With the study of doping limits (r2SCAN, against HSE06's band edges), we obtain for BeHg4Se5 in #82 a n-type doping limit below the conduction-band bottom of -0.625 eV and a p-type doping limit above the valence-band top of -0.06 eV.

Calculations on InBi3S6 in #160 with the study of doping limits (r2SCAN+rVV10, against HSE06's band edges) yield a n-type doping limit below the conduction-band bottom of -0.02 eV.